Simulation summary

a-InGaZnO₄ (low density, 5.53 g/cc), O atom (bonded to 3 In and 1 Zn; to 2 In and 1 Zn without the defect; 3.92 Å from the defect) at an O vacancy holding one H (charge -1; as H on metal; the missing O was bonded to 3 In and 1 Ga; nearest metals Ga at 1.9 Å, In at 2.6 Å, In at 2.7 Å, In at 3.1 Å and Ga at 3.2 Å) by HSE06 on r²SCAN geometries (remark: such values missed their lab check; a learned potential made the glass; metals trap two of the electrons, and in HSE06 such forms are almost never as stable as charge +1; includes a lasting rearrangement of the glass; the sign means little, as η is near 1) -> ¹⁷O quadrupolar coupling constant C_Q -2.64 MHz